Calculated properties

DD-r2SCAN run on IGZO (P2/m), F-Sn pair (F_i–Sn_Ga), ordered cation arrangement, net magnetization 1 μB (q = +1), 0 μB (q = 0) (remark: one vibration describes it poorly; such values missed their lab check) finished: energy of the effective phonon mode at charge +1, 1D configuration coordinate for the +1/0 transition = 21 meV, dimensionless Huang–Rhys coupling constant S for the defect relaxing in charge state 0 from its charge +1 geometry = 66, energy of the effective phonon mode at charge 0, 1D configuration coordinate for the +1/0 transition = 27 meV, emission FWHM at 0 K for electron capture in charge state +1 = 0.55 eV
HISS run on wurtzite GaN (P63mc), Al on Ga's site next to P on N's site, net spin 1 μB at charge +1 and 0 μB at charge 0 (remark: the pair isn't bound at some charges; such values missed their lab check) finished: energy of the effective phonon mode at charge +1, 1D configuration coordinate for the +1/0 transition = 38 meV, Franck–Condon relaxation energy in charge state 0 after a vertical transition from charge state +1 = 0.60 eV, dimensionless Huang–Rhys coupling constant S for the defect relaxing in charge state 0 from its charge +1 geometry = 12, energy of the effective phonon mode at charge 0, 1D configuration coordinate for the +1/0 transition = 45 meV, emission FWHM at 0 K for electron capture in charge state +1 = 0.44 eV